CsFeO2 in Ima2, transition: Néel / r²SCAN+U fit to orders, Monte Carlo / T_N from exchange constants fitted to spin-configuration energies 864 K
rhombohedral Mn₄As₂Te in R3̄m, transition: Néel / r²SCAN+rVV10 fit to orders, Monte Carlo / T_N from exchange constants fitted to spin-configuration energies 428 K
tetragonal SrVHO₂ in P4/mmm, transition: Néel / r²SCAN fit to orders, Monte Carlo / T_N from exchange constants fitted to spin-configuration energies 429 K [experimental value: Néel temperature 378 K]
perovskite KNiF3 in Pm-3m, transition: Néel / r²SCAN+rVV10 fit to orders, Monte Carlo / T_N from exchange constants fitted to spin-configuration energies 318 K [experimental value: Néel temperature 245 K (perovskite)]
RbRuBrF5 in P21/m, transition: Néel / r²SCAN+rVV10 fit to orders, Monte Carlo / T_N from exchange constants fitted to spin-configuration energies 38 K
NaFeO2 in I-42d, transition: Néel / r²SCAN+U fit to orders, Monte Carlo / T_N from exchange constants fitted to spin-configuration energies 724 K [experimental value: NaFeO2 (β, Pna21): Néel temperature 723 K (weak ferromagnetism sets in at same temperature)]
MnSeO4 in Cmcm / r²SCAN+U fit to orders, Monte Carlo / T_N from exchange constants fitted to spin-configuration energies 25 K [experimental value: Néel temperature 20.5 K (α, NiSO4 type)]
rhombohedral VSiO₃ in R3̄, transition: Néel / r²SCAN fit to orders, Monte Carlo / T_N from exchange constants fitted to spin-configuration energies 769 K